DFT results

SrCuSb (P63/mmc), (0001) surface
functional: r2SCAN+rVV10
surface energy: 1.08 J/m²

cation-first InAs/GaInPAs interface with GaInPAs under +1.5% strain
functional: VASP (PBE)
remark: positive if it keeps its carrier in the second material
valence band offset: -0.239 eV
conduction band offset: -0.372 eV